| compound | space group | functional | result |
|---|---|---|---|
| Ti2AuSi2 | P4/mbm | r²SCAN | mean Bader charge (Ti) 1.35 e; mean Bader charge (Au) -1.31 e; mean Bader charge (Si) -0.69 e |
| tetragonal Sc5Sb4S | #139 | r²SCAN | mean Bader charge (Sc) 1.59 e; mean Bader charge (Sb) -1.60 e; mean Bader charge (S) -1.55 e |
| Zr3Ni7P4 | C2/m | r²SCAN | mean Bader charge (Zr) 1.72 e; mean Bader charge (Ni) -0.17 e; mean Bader charge (P) -0.99 e |
| triclinic C7H3Br2NO | #2 | r²SCAN+rVV10 | mean Bader charge (C) 0.24 e; mean Bader charge (H) 0.30 e; mean Bader charge (O) -1.20 e; mean Bader charge (N) -1.31 e; mean Bader charge (Br) -0.04 e |
| trigonal TlMgScCl6 | #163 | r²SCAN+rVV10 | mean Bader charge (Tl) 0.80 e; mean Bader charge (Mg) 1.74 e; mean Bader charge (Sc) 2.02 e; mean Bader charge (Cl) -0.76 e |
| orthorhombic VWCr3 | #63 | r²SCAN | mean Bader charge (V) 0.73 e; mean Bader charge (W) -0.78 e; mean Bader charge (Cr) 0.02 e |
| MoMnRhSi | F-43m | r²SCAN | mean Bader charge (Mo) 0.21 e; mean Bader charge (Mn) 0.60 e; mean Bader charge (Rh) -0.88 e; mean Bader charge (Si) 0.07 e |
| Sc5ZrN4 | C2/m | r²SCAN | mean Bader charge (Sc) 1.21 e; mean Bader charge (Zr) 1.99 e; mean Bader charge (N) -2.01 e |
| tetragonal Gd2Pd2O5 | #84 | r²SCAN | mean Bader charge (Gd) 2.14 e; mean Bader charge (Pd) 0.78 e; mean Bader charge (O) -1.17 e |
| stannite-type Cu2CoGeSe4 | - | r²SCAN | mean Bader charge (Cu) 0.43 e; mean Bader charge (Co) 0.77 e; mean Bader charge (Ge) 0.94 e; mean Bader charge (Se) -0.64 e |
| cubic Cr3Al | #225 | r²SCAN | mean Bader charge (Cr) -0.14 e; mean Bader charge (Al) 0.42 e |
| triclinic C10H18MgN12O6 | #2 | r²SCAN+rVV10 | mean Bader charge (Mg) 1.78 e; mean Bader charge (C) 0.67 e; mean Bader charge (O) -1.32 e; mean Bader charge (N) -0.73 e; mean Bader charge (H) 0.45 e |
| SrYPt10 | Pmmm | r²SCAN | mean Bader charge (Sr) 1.47 e; mean Bader charge (Y) 1.98 e; mean Bader charge (Pt) -0.35 e |
| monoclinic CrAu5 | #8 | r²SCAN | mean Bader charge (Cr) 0.94 e; mean Bader charge (Au) -0.19 e |
| triclinic Ba2Ni2Zn7 | #2 | r²SCAN | mean Bader charge (Ba) 1.19 e; mean Bader charge (Ni) -0.52 e; mean Bader charge (Zn) -0.19 e |
| rhombohedral Y2Fe2Ni15 | #166 | r²SCAN | mean Bader charge (Y) 1.75 e; mean Bader charge (Fe) 0.41 e; mean Bader charge (Ni) -0.29 e |
| orthorhombic RaBi2Nb2O9 | #42 | r²SCAN | mean Bader charge (Ra) 1.62 e; mean Bader charge (Bi) 1.97 e; mean Bader charge (Nb) 2.82 e; mean Bader charge (O) -1.25 e |
| tetragonal ordered MgGa0.5Al4.5 | #123 | r²SCAN | mean Bader charge (Mg) 1.55 e; mean Bader charge (Ga) -0.75 e; mean Bader charge (Al) -0.26 e |
| G-phase Ta6Fe16Si7 | Fm-3m | r²SCAN | mean Bader charge (Ta) 1.03 e; mean Bader charge (Fe) -0.22 e; mean Bader charge (Si) -0.37 e |
| trigonal NaTlPuCl6 | #163 | r²SCAN+U | mean Bader charge (Na) 0.89 e; mean Bader charge (Tl) 0.82 e; mean Bader charge (Pu) 2.31 e; mean Bader charge (Cl) -0.67 e |
| orthorhombic Zr3Ni2 | #71 | r²SCAN | mean Bader charge (Zr) 1.08 e; mean Bader charge (Ni) -1.62 e |
| orthorhombic TlBa2YS5 | #36 | r²SCAN+rVV10 | mean Bader charge (Tl) 0.90 e; mean Bader charge (Ba) 1.49 e; mean Bader charge (Y) 2.02 e; mean Bader charge (S) -1.18 e |
| triclinic MoHC2O3Cl6 | #2 | r²SCAN+U+rVV10 | mean Bader charge (Mo) 2.30 e; mean Bader charge (H) 0.63 e; mean Bader charge (C) 1.09 e; mean Bader charge (O) -1.04 e; mean Bader charge (Cl) -0.33 e |
| tetragonal Pd2VO6 | #136 | r²SCAN | mean Bader charge (Pd) 1.58 e; mean Bader charge (V) 2.26 e; mean Bader charge (O) -0.90 e |